With DFT-LDA, we obtain for the (110) surface plane of Co-Cu-Al compound CoCu3Al in No. 107 (3.8-Å-thick slab) (remark: doubtful: it includes the strain energy of another functional's geometry) a specific surface energy of 1.8 J/m2.
With GGA-PBEsol, we obtain for the Co-Ni compound CoNi3 in No. 166 a mean density of states in a window of roughly ±0.2 eV centred on E_F of 1.222 states/eV per atom, a ⟨v_F⟩ of 2.957 10⁵ m/s, a spin polarisation near the Fermi level of -72.86 %, a polycrystalline shear modulus in the Voigt-Reuss-Hill approximation of 115.5 GPa, a VRH Young's modulus of 297.6 GPa and an elastic modulus C11 of 421.8 GPa.
Calculations on the (110) surface plane of Ta-Rh-Al compound TaRh2Al in No. 123 (6.1-Å-thick slab) with BEEF-vdW (remark: doubtful) yield a mean density of states in a window of roughly ±0.2 eV centred on E_F of 0.663 states/eV per atom.
Calculations on the (110) surface plane of V-Mo-Ir compound VMo4Ir5 in No. 123 (7.7-Å-thick slab) with r²SCAN yield a mean density of states in a window of roughly ±0.2 eV centred on E_F of 0.985 states/eV per atom.